Crystal & Space group & Case & Functional & Remark & Isotropic hyperfine coupling constant a$_{iso}$ for ¹¹⁵In [MHz] & b(¹¹⁵In) (A∥ = a + 2b) [MHz] \\
\hline
bixbyite In$_{2}$O$_{3}$ & Ia$\bar{3}$ & Hf-on-In substitution paired with a Zn-on-In substitution, charge +1, spin 1/2, on the In site with 6 O at a mean 2.19 Å and the In site with 6 O at a mean 2.19 Å, about C1 symmetry, nucleus: In with 6 O at 2.16 to 2.24 Å, 2.24 Å from the atom with the most spin & DD-PBE0 on HSE06 geometries & a lower, rearranged state exists; the isotropic part lacks core polarization & -71.3 & -0.84 \\